DFT results

According to r2SCAN+rVV10, Mo2S3Se in Pm has a minimum optical phonon frequency ω_min at the Γ point (imaginary modes negative) of 133.1 cm^-1.
At the vdW-DF level, AgF6Ti in P-1 shows a minimum optical phonon frequency ω_min at the Γ point (imaginary modes negative) of 90.16 cm^-1.
According to MACE-MPA-0 (machine-learned potential), Rb2KTlBr4 in P2/m has a minimum optical phonon frequency ω_min at the Γ point (imaginary modes negative) of 23.59 cm^-1.
According to SevenNet-0 (machine-learned potential), RuCu2Al in F-43m has a minimum optical phonon frequency ω_min at the Γ point (imaginary modes negative) of 150.7 cm^-1.
At the PET-OMat-S (machine-learned potential) level, CuGeBi in P3m1 shows a minimum optical phonon frequency ω_min at the Γ point (imaginary modes negative) of 66.96 cm^-1.
According to HSE06, Ag5Sr in F-43m has a minimum optical phonon frequency ω_min at the Γ point (imaginary modes negative) of 48.15 cm^-1.
At the HSE06 level, AlAs2In3Sb2 in C2 (at 0.5 GPa) shows a minimum optical phonon frequency ω_min at the Γ point (imaginary modes negative) of 52.71 cm^-1.
At the HSE06 level, orthorhombic perovskite MgTiO3 in Pnma shows a minimum optical phonon frequency ω_min at the Γ point (imaginary modes negative) of -142.3 cm^-1.
At the r2SCAN level, palmierite-type Ba3Nb2O8 shows a minimum optical phonon frequency ω_min at the Γ point (imaginary modes negative) of -48.76 cm^-1.
At the SOGGA level, Cl6SnZr in R-3 (+1.6% uniaxial strain along [0001]) shows a minimum optical phonon frequency ω_min at the Γ point (imaginary modes negative) of 52.02 cm^-1.
At the HSE06 level, Cd2GeSiAs4 in I-4 (at 3 GPa) shows a minimum optical phonon frequency ω_min at the Γ point (imaginary modes negative) of 45.66 cm^-1.
At the PET-OMat-S (machine-learned potential) level, Zn5Hg3S8 in P3m1 shows a minimum optical phonon frequency ω_min at the Γ point (imaginary modes negative) of 19.83 cm^-1.